Computed values

We ran DFT (r2SCAN) on an O atom (bonded to 1 In and 2 Ga; 3.31 Å from the defect) at an O vacancy (charge 0; the missing O was bonded to 2 In and 1 Ga; nearest metals In at 1.5 Å, Ga at 1.9 Å, Zn at 3.0 Å, In at 3.1 Å and Ga at 3.4 Å) in InGaZnO₄ (amorphous, low density, 4.75 g/cm³) (remark: such values missed their lab check; a learned potential made the glass; includes a lasting rearrangement of the glass) and found that its quadrupole coupling C_Q of ¹⁷O is 5.17 MHz and its field-gradient asymmetry η is 0.52.